DFT results

With r²SCAN+rVV10, we obtain for AlSn₄Sb₅ in R3m a volume per atom of 37.7 A^3/atom.